Calculated properties

formula, symmetry, method, rms vibrational amplitude of gallium along a single axis at T = 298 K [angstrom], rms vibrational amplitude of aluminum along a single axis at T = 298 K [angstrom], rms vibrational amplitude of chromium along a single axis at T = 298 K [angstrom], rms vibrational amplitude of oxygen along a single axis at T = 298 K [angstrom]
rhombohedral Ga2AlCrO6, R3, r²SCAN+U, 0.058, 0.057, 0.051, 0.062